| crystal | symmetry | functional | result |
|---|---|---|---|
| Mg3PdBi | P2_1/m | r2SCAN | DOS(E_F) (with SOC) 0.29 per eV per atom |
| Hf3Pt4Zn2 | C2/m | r2SCAN | DOS(E_F) (with SOC) 0.50 per eV per atom; cohesive energy with SOC 5.53 eV per atom |
| HfTi2Ni2Pd2As4 | Pm | r2SCAN | DOS(E_F) (with SOC) 0.13 per eV per atom |
| Sc7Fe2Te2 | Imm2 | r2SCAN | DOS(E_F) (with SOC) 0.41 per eV per atom |
| Cs3Te22 | I4/m | r²SCAN+rVV10 | DOS(E_F) (with SOC) 0.28 per eV per atom |
| Zr5Ge2Bi2 | Cmce | r2SCAN | DOS(E_F) (with SOC) 0.62 per eV per atom |
| Hf2Fe3Si4 | Cmce | r2SCAN | DOS(E_F) (with SOC) 0.40 per eV per atom; cohesive energy with SOC 5.46 eV per atom |
| BaSr5Pt3 | P2/m | r2SCAN | DOS(E_F) (with SOC) 0.29 per eV per atom |